First-principles data

* KSn(SO4)F (space group P-1): HSE06 hybrid DFT magnetic moment 0.00 μB per atom